DFT results

Task: estimate the r2SCAN result for an O vacancy with added 2 H near the interface of amorphous Al2O3 on amorphous SiO2 (2.6 Å into the amorphous Al2O3 from interface 1) (remark: one site in one model; a nearby site is lower; a lower state of another sort isn't counted; a lower structure may be missing; the passivant doesn't stay bonded at the defect; an unsure charge correction; not checked against measurements).
Answer: H binding energy, positive when bound, referenced to 2 separate H_i 2.1 Å into a-Al2O3, E_F at the VBM of a-Al2O3 -0.04 eV

Task: estimate the HSE06 ΔSCF result for an N atom (bonded to 1 H at 1.02 Å and 3 Ga at 1.92 to 1.93 Å; 0.5 Å from the defect's centre; 0.9 Å into the Al0.25Ga0.75N from the interface at the N face (000-1) of Al0.25Ga0.75N) at an N dangling bond (backed by three Ga) with added H (charge +1; spin moment 1 μB; 0.4 Å into the Al0.25Ga0.75N from the interface at the N face (000-1) of Al0.25Ga0.75N) in a stack of SiO2/Al0.25Ga0.75N (polar faces) (remark: atoms' shifts narrowly missed their lab check; one small model of the interface; the mean of any spin-split line; its carriers may lie in a trap of the stack's own).
Answer: N 1s XPS peak shift towards higher binding energy from the mean peak position inside defect-free Al0.25Ga0.75N 1.31 eV